rhombohedral La3ScO6 [R3] by r2SCAN meta-GGA (remark: doubtful: it includes the strain energy of another functional's geometry) => ΔH_f -3.72 eV/atom
GeBiSb3Se7 [P3m1] by PET-OMAD-S (machine-learned potential) (remark: doubtful: it includes the strain energy of another functional's geometry) => ΔH_f -0.28 eV/atom
AlScO3 [Pm-3m] by r2SCAN+rVV10 => ΔH_f -3.28 eV/atom
rhombohedral Li2Co3BiO8 [R-3m] by PBE+U => ΔH_f -1.59 eV/atom
Ag2AuSn [F-43m] by DFT (PBE) (remark: doubtful: it includes the strain energy of another functional's geometry) => ΔH_f -0.02 eV/atom
2H-WS2 by WC (remark: doubtful: it includes the strain energy of another functional's geometry) => ΔH_f -0.91 eV/atom; vs measured: formation enthalpy -259.4 kJ/mol (hexagonal, 298 K)
hexagonal NbSeTe [P63mc] by rev-vdW-DF2 => ΔH_f -0.64 eV/atom
tetragonal Li6MnO5 [I4mm] by PBE+U => ΔH_f -2.08 eV/atom
orthorhombic Nb2O5 [Pmmn] by DFT (PBE) (remark: doubtful: it includes the strain energy of another functional's geometry) => ΔH_f -2.70 eV/atom; vs measured: Nb2O5 (high-temperature form, P2/m): formation enthalpy -454 kcal/mol (298 K)
tetragonal WO3 [P4/nmm] by PW91 (remark: doubtful: it includes the strain energy of another functional's geometry) => ΔH_f -2.22 eV/atom; vs measured: WO3 (monoclinic, P21/c): formation enthalpy -842.7 kJ/mol (298 K)
trigonal AgPd2AuSb2 [P3m1] by DFT (PBEsol) => ΔH_f -0.14 eV/atom
orthorhombic Hf2Au3Ga3 [Amm2] by SevenNet-0 (machine-learned potential) (remark: doubtful: it relaxed to a cell whose proportions differ from the given one's by over 8%) => ΔH_f -0.44 eV/atom
monoclinic RhCuAl2 [C2/m] by r2SCAN meta-GGA => ΔH_f -0.48 eV/atom
monoclinic InGaP2 [Cm] by MS2 (remark: doubtful: it includes the strain energy of another functional's geometry) => ΔH_f -0.30 eV/atom
monoclinic BiSbTe3 [Cm] by r2SCAN meta-GGA (remark: doubtful: it includes the strain energy of another functional's geometry) => ΔH_f -0.11 eV/atom
orthorhombic Ru3Ni [Immm] by DFT (PBEsol) => ΔH_f 0.34 eV/atom